amorphous Si$_{3}$N$_{4}$ surface with 4.3 NH$_{2}$ nm⁻² and 4.3 NH nm⁻², reaction N-H* + MoO2Cl2 → N-MoO2Cl* + HCl at a full inhibitor layer of benzenethiol (bound by PhSH + NH2* → C6H5S* + NH3; 3.4 per nm²), 1.16 nm² surface unit cell, gas-phase pressure of 10 Pa | transition-state theory on HSE06-D3(BJ)//r²SCAN+rVV10 (remark: not checked against measurements; its edge-sharing tetrahedra may be unusually reactive; one patch of a glass that a learned potential made; the slab has a lower form; with estimated vibrations) | log10(r$_{net}$ / s⁻¹) per site at 250 °C, competing reactions neglected -6.5 | log10(r$_{net}$ / s⁻¹) per site at 400 °C, competing reactions neglected -5.2 | log10(r$_{net}$ / s⁻¹) per site at 550 °C, competing reactions neglected -4.3
amorphous SiO2 with 4.1 OH per nm², reaction O-H* + Ru(EtCp)(dmpd) → O-Ru(EtCp)* + Hdmpd (Ru(EtCp)(dmpd) = (2,4-dimethylpentadienyl)(ethylcyclopentadienyl)ruthenium) at a full inhibitor layer of bis(dimethylamino)dimethylsilane (bound by SiMe2(NMe2)2 + H* → SiC4H12N* + C2H7N; 2.1 per nm²), 1.45 nm² cell, gas at 10 Pa | transition-state theory on HSE06-D3(BJ)//r²SCAN+rVV10 (remark: not checked against measurements; one patch of a glass that a learned potential made; the slab has a lower form; with estimated vibrations) | log10(r$_{net}$ / s⁻¹) per site at 150 °C, competing reactions neglected -14.5 | log10(r$_{net}$ / s⁻¹) per site at 250 °C, competing reactions neglected -10.7 | log10(r$_{net}$ / s⁻¹) per site at 350 °C, competing reactions neglected -8.2